First-principles data

[HSE06+SOC] BaO6Si2Sn in #63, electrons as charge carriers: Seebeck coefficient at 900 K (doping 1e+18 per cm³) = -679 μV/K, Seebeck coefficient at 900 K (doping 1e+19 per cm³) = -481 μV/K, Seebeck coefficient at 900 K (doping 1e+20 per cm³) = -287 μV/K, Seebeck coefficient at 900 K (doping 1e+21 per cm³) = -116 μV/K